triclinic ordered In0.4Ga0.6P0.8Sb0.2 [P1], neutral Vac_In (site 1 of 2), 30-atom supercell, referenced to the pure elements; DFT (LDA) (remark: doubtful: it includes the strain energy of another functional's geometry); E_form 3.8 eV
trigonal Hf8C3N3S2 [P-3m1], neutral C_S, 48-atom supercell, referenced to the pure elements; DFT-PBEsol (remark: doubtful); E_form 2.2 eV
tetragonal ordered PbSnS1.5Se0.5 [P4mm], neutral Se_S (site 1 of 3), 32-atom supercell, referenced to the pure elements; DFT-r2SCAN; E_form 0.0 eV
trigonal ordered In0.875Ga0.125Se0.625S0.375 [P3m1], neutral Vac_Se (site 2 of 5), 48-atom supercell, referenced to the pure elements; DFT (LDA) (remark: doubtful: it includes the strain energy of another functional's geometry); E_form 2.2 eV
La3Sb2S [P-3m1], neutral Sb interstitial, 24-atom cell, from the pure elements; DFT-PBEsol; E_form 2.2 eV
trigonal TeAs2 [P-3m1], neutral Vac_Te (3-fold site), supercell of 63 atoms, under tellurium-rich conditions; rev-vdW-DF2 (remark: doubtful: it includes the strain energy of another functional's geometry); E_form 1.5 eV
TiWRh3Co3 [P-4m2], neutral Rh-on-Ti antisite, 32-atom cell, from the pure elements; DFT-PBEsol; E_form 3.2 eV
monoclinic ordered GaP0.375As0.625 [Cm], neutral Vac_P (site 1 of 3), 32-atom supercell, referenced to the pure elements; r2SCAN+D3(BJ) (remark: doubtful: it includes the strain energy of another functional's geometry); E_form 3.6 eV
ScCo4Au [F-43m], neutral Sc-on-Au antisite, 24-atom cell, from the pure elements; PET-OMat-S (machine-learned potential); E_form -1.1 eV
tetragonal YPdZnGe2 [I-4m2], neutral Ge_Pd, 25-atom supercell, referenced to the pure elements; r2SCAN+D3(BJ) (remark: doubtful: it includes the strain energy of another functional's geometry); E_form 3.1 eV
monoclinic Ba4Ga2O [P21/m], neutral Ga_i, 28-atom supercell, referenced to the pure elements; PET-OMAD-S (machine-learned potential); E_form -0.8 eV
CaMgCu [Pbcm], neutral Ca interstitial, 24-atom cell, from the pure elements; DFT-r2SCAN; E_form 2.5 eV
monoclinic InGaAlP3 [Pm], neutral In_P (next to 1 Al, 1 Ga and 2 In), 24-atom supercell, referenced to the pure elements; DFT-r2SCAN (remark: doubtful); E_form 3.2 eV
rhombohedral ordered Ba0.5Sr0.5Te [R3m], neutral Vac_Te (site 2 of 2), 28-atom supercell, referenced to the pure elements; DFT-r2SCAN; E_form 4.6 eV
hexagonal CaZr2Zn6 [P6/mmm], neutral Vac_Zr, 27-atom supercell, referenced to the pure elements; SevenNet-l3i5 (machine-learned potential) (remark: doubtful: the cell's symmetry or starting geometry may have kept it from a lower structure); E_form 1.8 eV
RuAl12 [Im-3], neutral C interstitial, 26-atom cell, Al-rich; PET-OMAD-S (machine-learned potential); E_form 1.2 eV